Task: estimate the DD-r2SCAN result for C on Al's site in α-Al2O3 (space group R-3c) (net spin 0 μB at charge -1 and 1 μB at charge -2, in a metastable form at charge -1) (remark: it has rearranged away from the named sites; one charge is never the lowest (negative U); such values missed their lab check).
Answer: Franck–Condon energy E<sub>FC</sub> in final charge state -1, from the ground-state geometry of initial charge state -2 2.94 eV and Franck–Condon energy E<sub>FC</sub> in final charge state -2, from the ground-state geometry of initial charge state -1 2.18 eV